DFT results

When SrNiSn$_3$ (space group I4mm) is calculated with r2SCAN+SOC, the mean density of states in a window of roughly ±0.2 eV centred on E$_F$ is 0.322 states/eV per atom.